First-principles data

transition-state theory on HSE06-D3(BJ)//r²SCAN+rVV10 predicts that the reaction [C8H18O3P]* + Ru(tmm)(CO)3 → [C8H18O3P]Ru(tmm)(CO)2* + CO (Ru(tmm)(CO)3 = tricarbonyl(trimethylenemethane)ruthenium) at a full inhibitor layer of octylphosphonic acid (bound by OctPO3H2 + OH* → PC8H18O3* + H2O; 0.7 per nm²) on methylated a-SiO$_2$ (SiOCH model) with 2.8 Si-CH$_3$ and 1.4 OH per nm² (A = 1.45 nm², P = 10 Pa) (remark: not checked against measurements; an unconfirmed saddle; one patch of a glass that a learned potential made; the slab may have a lower form; with estimated vibrations) has an activation energy of the reaction from the adsorbed state, from the local Arrhenius slope at 250 °C of 2.02 eV, a decadic logarithm of the rate coefficient in s⁻¹ for reaction out of the adsorbed state at 250 °C of -6.3, a log k$_b$ (base 10, backward reaction, s⁻¹) at 250 °C of 8.5 and a log10 of the probability of reaction per gas-surface collision at 250 °C of -18.1.
transition-state theory on optB88-vdW//r²SCAN+rVV10 gives the reaction Ru(tmm)(CO)3 → Ru(tmm)(CO)2* + CO* (Ru(tmm)(CO)3 = tricarbonyl(trimethylenemethane)ruthenium) at a full inhibitor layer of butylphosphonic acid (bound by BuPO3H2 → PC4H10O3* + ½ H2; 5.6 per nm²), less one molecule per cell, on clean TiN(100) surface (A = 1.78 nm², P = 10 Pa) (remark: not checked against measurements; from a constrained structure, not a true saddle; with estimated vibrations) an activation energy of the reaction from the adsorbed state, from the local Arrhenius slope at 250 °C of 3.95 eV, a decadic logarithm of the rate coefficient in s⁻¹ for reaction out of the adsorbed state at 250 °C of -26.7 and a log10 of the probability of reaction per gas-surface collision at 250 °C of -38.7.
transition-state theory on r²SCAN+rVV10 predicts that the reaction N-H* + Hf(OtBu)4 → N-Hf(OtBu)3* + tBuOH (Hf(OtBu)4 = tetrakis(tert-butoxo)hafnium) at a full inhibitor layer of acetylacetone (enol) (bound by Hacac + NH2* → C5H7O2* + NH3; 3.4 per nm²), less one molecule per cell, on a-Si$_3$N$_4$ slab terminated by NH$_2$ (4.3 nm⁻²) and NH (4.3 nm⁻²) (A = 1.16 nm², P = 10 Pa) (remark: not checked against measurements; a higher saddle may lie on the way; crowded by its periodic images; its edge-sharing tetrahedra may be unusually reactive; one patch of a glass that a learned potential made; the slab has a lower form; with estimated vibrations) has an activation energy of the reaction from the adsorbed state, from the local Arrhenius slope at 250 °C of 4.01 eV, a log10 of the attempt frequency for reaction from the adsorbed state in s⁻¹ at 250 °C of 13.1 and a decadic logarithm of the rate coefficient in s⁻¹ for reaction out of the adsorbed state at 250 °C of -25.6.
transition-state theory on rev-vdW-DF2//r²SCAN+rVV10 predicts that the reaction [C4H9O3P]H* + MoCl5 → [C4H9O3P]MoCl4* + HCl at a full inhibitor layer of butylphosphonic acid (bound by BuPO3H2 + OH* → PC4H10O3* + H2O; 5.4 per nm²), less one molecule per cell, on amorphous Al$_2$O$_3$ surface bearing 7.2 OH groups per nm² (A = 1.11 nm², P = 10 Pa) (remark: not checked against measurements; from a constrained structure, not a true saddle; one patch of a glass that a learned potential made; the reference layer relaxed to a lower form; the slab has a lower form; the true top may be higher; with estimated vibrations) has an activation energy of the reaction from the adsorbed state, from the local Arrhenius slope at 400 °C of 0.62 eV, a decadic logarithm of the rate coefficient in s⁻¹ for reaction out of the adsorbed state at 400 °C of 8.5 and a log10 of the probability of reaction per gas-surface collision at 400 °C of -2.6.
transition-state theory on optB88-vdW//r²SCAN+rVV10 predicts that the reaction OH* + aniline → NHPh* + H2O on amorphous HfO2 with 6.7 OH per nm² (1.19 nm² cell, gas at 10 Pa) (remark: r2SCAN+rVV10 missed its lab check on sticking probabilities; one patch of a glass that a learned potential made) has an activation energy of the reaction from the adsorbed state, from the local Arrhenius slope at 250 °C of 0.96 eV, a decadic logarithm of the rate coefficient in s⁻¹ for reaction out of the adsorbed state at 250 °C of 4.0, a log k$_b$ (base 10, backward reaction, s⁻¹) at 250 °C of 12.9 and a log10 of the probability of reaction per gas-surface collision at 250 °C of -4.1.
transition-state theory on r²SCAN+rVV10 gives the reaction O-H* + Ru(EtCp)2 → O-Ru(EtCp)* + EtCpH (Ru(EtCp)2 = bis(ethylcyclopentadienyl)ruthenium) at a full inhibitor layer of 3-hexyne (bound by hexyne + H* → C6H11*; 2.7 per nm²), less one molecule per cell, on amorphous TiO$_2$ surface bearing 4.1 OH groups per nm² (A = 1.46 nm², P = 10 Pa) (remark: not checked against measurements; an unconfirmed saddle; one patch of a glass that a learned potential made; with estimated vibrations) an activation energy of the reaction from the adsorbed state, from the local Arrhenius slope at 250 °C of 2.19 eV, a log10 of the attempt frequency for reaction from the adsorbed state in s⁻¹ at 250 °C of 12.7, a decadic logarithm of the rate coefficient in s⁻¹ for reaction out of the adsorbed state at 250 °C of -8.4, a log k$_b$ (base 10, backward reaction, s⁻¹) at 250 °C of 1.8 and a log10 of the probability of reaction per gas-surface collision at 250 °C of -17.3.
transition-state theory on optB88-vdW//r²SCAN+rVV10 gives the reaction Hf(MeCp)2Me(OMe) → C14H19HfO* + H* (by C-H scission; Hf(MeCp)2Me(OMe) = methoxo(methyl)bis(methylcyclopentadienyl)hafnium) at a full inhibitor layer of (dimethylamino)trimethylsilane (bound by SiMe3(NMe2) → SiC5H14N* + ½ H2; 1.9 per nm²) on clean Ru(0001) (A = 1.57 nm², P = 10 Pa) (remark: not checked against measurements; an unconfirmed saddle; the inhibitors move aside, over an unknown barrier; with estimated vibrations) an activation energy of the reaction from the adsorbed state, from the local Arrhenius slope at 250 °C of 0.83 eV, a decadic logarithm of the rate coefficient in s⁻¹ for reaction out of the adsorbed state at 250 °C of 2.5, a log k$_b$ (base 10, backward reaction, s⁻¹) at 250 °C of 9.9 and a log10 of the probability of reaction per gas-surface collision at 250 °C of -9.1.
transition-state theory on r²SCAN+rVV10 predicts that the reaction Ru(tmm)(CO)3 → Ru(tmm)(CO)2* + CO* (Ru(tmm)(CO)3 = tricarbonyl(trimethylenemethane)ruthenium) at a full inhibitor layer of butanal (bound by butanal → C4H7O* + ½ H2; 4.0 per nm²) on clean W(110) (A = 1.48 nm², P = 10 Pa) (remark: not checked against measurements; the inhibitors move aside, over an unknown barrier; with estimated vibrations) has an activation energy of the reaction from the adsorbed state, from the local Arrhenius slope at 250 °C of 0.96 eV, a log10 of the attempt frequency for reaction from the adsorbed state in s⁻¹ at 250 °C of 10.4, a decadic logarithm of the rate coefficient in s⁻¹ for reaction out of the adsorbed state at 250 °C of 1.2, a log k$_b$ (base 10, backward reaction, s⁻¹) at 250 °C of 3.5 and a log10 of the site-normalised forward rate (s⁻¹) at 250 °C, reverse step neglected of -9.1.
transition-state theory on optB88-vdW//r²SCAN+rVV10 gives the reaction Mo(CO)6 → Mo(CO)5* + CO* at a full inhibitor layer of trimethylamine (bound by NMe3 → C3H8N* + ½ H2; 3.3 per nm²) on clean Mo(110) (A = 1.54 nm², P = 10 Pa) (remark: not checked against measurements; from a constrained structure, not a true saddle; the rate leaves out the wait in a deeper state, so may be far too fast; the top may be a constrained point on the way into the layer; with estimated vibrations) an activation energy of the reaction from the adsorbed state, from the local Arrhenius slope at 250 °C of 0.43 eV, a decadic logarithm of the rate coefficient in s⁻¹ for reaction out of the adsorbed state at 250 °C of 6.6, a log k$_b$ (base 10, backward reaction, s⁻¹) at 250 °C of -4.6 and a log10 of the probability of reaction per gas-surface collision at 250 °C of -4.4.